[CHGNet 0.3.0+D3(BJ) (machine-learned potential)] Nb2O2IBr3 (P1), +3% uniaxial strain along [010], other dimensions held: strain energy = 0.101 meV atom⁻¹, stress along the uniaxial loading direction (positive for tension) = 1.110 GPa
[r²SCAN+D3(BJ)] Sn3S4Se2 (C2/m), -4.5% uniaxial strain along [010]: calculated band gap = 0.72 eV